DFT results

compound & symmetry & system & method & remark & result & experimental value \\
\hline
MnCoO$_{4}$ & Imma & (110)-oriented surface, 4.0 Å slab & HISS & doubtful: this k-mesh is coarse for a metal & EA 5.43 eV & - \\
Rb$_{2}$TiF$_{5}$ & Immm & (010)-oriented surface, 9.5 Å slab & r²SCAN & - & magnetization M 0.12 μB/atom & - \\
Mg$_{4}$LaIr$_{2}$ & P4$_{2}$/mnm & (100)-oriented surface, 8.4 Å slab & r²SCAN & - & average nearest-neighbor distance 2.661 Å; vertical distance between the film's topmost and bottommost nuclei 7.284 Å; smallest interatomic separation 2.557 Å & - \\
MgScNi & Cmcm & (001)-oriented surface, 5.7 Å slab & HSEsol & - & calculated band gap 0.00 eV & - \\
NiAg7 & Fm-3m & Mg substituting for Ag (next to 12 Ag), 1 in 28 & GGA-PBEsol & - & ΔE$_{sub}$ -0.73 eV & - \\
Au7In2Ga2 & C2/m & - & HSE12 & - & density of electronic states g(E) within roughly 0.4 eV on either side of the Fermi level 0.227 states/eV per atom & - \\
FrLi2As & Pmmn & (010) surface, 14.1 Å film & HSE & - & EA 1.85 eV & - \\
La$_{2}$IrGe$_{3}$ & P6/mmm & Ba incorporated on the La sublattice (next to 12 Ge), 1 out of 8 & HSE & - & density of electronic states g(E) within roughly 0.4 eV on either side of the Fermi level 0.346 states/eV per atom & - \\
NaBa$_{2}$RuO$_{6}$ & - & (110) thin film, with a thickness of about 12 Å & r²SCAN & - & density of electronic states g(E) within roughly 0.2 eV on either side of the Fermi level 0.396 states/eV per atom; near-E$_{F}$ spin polarization 99.28 %; maximum spin magnetic moment on a single atom 0.701 Bohr magnetons & - \\
MgV$_{5}$Ru$_{6}$ & - & (001) thin film, approx. thickness: 13 Å, orientation: {110} (parent cubic basis), substitution: Ni for outermost Ru & r²SCAN & doubtful & electron work function 4.25 eV & - \\
Pt3In2Sb & Cmcm & - & r²SCAN & - & formation energy per atom -0.61 eV per atom & - \\
Pb$_{2}$Sn$_{2}$SSe$_{3}$ & P4mm & - & GGA-PBEsol & - & elastic stiffness c44 16.19 GPa; polycrystalline Poisson's ratio ν (Hill average) 0.257; aggregate compressional wave velocity V$_{P}$ 3.563 km/s; S-wave velocity of the polycrystalline material 2.038 km/s; Debye temperature (elastic) 225.5 K & - \\
Sr4PbS5 & I4/mmm & - & GGA-PBEsol & - & mean atomic volume 26.4 Å^3/atom & - \\
Y2C & Fd-3m & (001) surface, 7.7 Å film & GGA-PBEsol & - & calculated band gap 0.00 eV & bulk Y2C (R-3m): band gap 0 eV (metallic, no gap) \\
Rb$_{2}$KCu$_{3}$As$_{2}$ & R-3m & neutral Rb vacancy, relative to the pure elements, supercell of 32 atoms & r2SCAN+SOC & - & E$_{form}$ 1.43 eV & - \\
Mo$_{2}$As$_{3}$ & P2$_{1}$/m & (001)-oriented surface, 8.6 Å slab & r²SCAN & - & density of electronic states g(E) within roughly 0.2 eV on either side of the Fermi level 0.691 states/eV per atom & - \\